Simulation summary

formula & symmetry & case & method & deformation potential Ξ of the conduction band [eV] \\
\hline
AlBCu₂S₄ & I4̄, no. 82 & - & strained cells' levels (r²SCAN, without spin-orbit coupling) & 2.3 \\
CdI2-type SiS2 & P-3m1 & - & strained cells' levels (r²SCAN, without spin-orbit coupling) & 3.5 \\
SSeSr₂ & R3̄m, no. 166 & - & strained cells' levels (r²SCAN, without spin-orbit coupling) & 3.9 \\
AlGaSb₂ & R3m, no. 160 & - & strained cells' levels (r²SCAN, without spin-orbit coupling) & 5.5 \\
1T-ZrSe2 & P-3m1 & temperature: 900, bands: hse06, carriers: electrons, doping: 19 & strained cells' levels (r²SCAN, without spin-orbit coupling) & 2.9 \\
Tl2HgSnTe4 & I-42m & - & strained cells' levels (r²SCAN, without spin-orbit coupling) & 0.9 \\
wurtzite-stannite CdCu₂GeS₄ & - & - & strained cells' levels (r²SCAN, without spin-orbit coupling) & 6.0 \\
AgInSeTe & I2₁2₁2₁, no. 24 & - & strained cells' levels (r²SCAN, without spin-orbit coupling) & 4.5 \\
S₃SeZn₄ & I4̄2m, no. 121 & temperature: 900, bands: hse06, carriers: electrons, doping: 19 & strained cells' levels (r²SCAN, without spin-orbit coupling) & 6.5 \\
MgSb₂Sn & I4̄2d, no. 122 & - & strained cells' levels (r²SCAN, without spin-orbit coupling) & 4.4 \\
Ag₂Ga₂S₃Te & C2, no. 5 & - & strained cells' levels (r²SCAN, without spin-orbit coupling) & 5.6 \\
Ag2InGaS4 & I-4 & - & strained cells' levels (r²SCAN, without spin-orbit coupling) & 4.8 \\
Ag₂GeO₃ & P2₁2₁2₁, no. 19 & - & strained cells' levels (r²SCAN, without spin-orbit coupling) & 4.2 \\
AlCuSSe & I2₁2₁2₁, no. 24 & - & strained cells' levels (r²SCAN, without spin-orbit coupling) & 5.0 \\
(C₅H₅NBr)(BF₄) & C2/c, no. 15 & - & strained cells' levels (r²SCAN, without spin-orbit coupling) & 0.8 \\
GeMg₂P₄Pb & I4̄, no. 82 & - & strained cells' levels (r²SCAN, without spin-orbit coupling) & 1.1 \\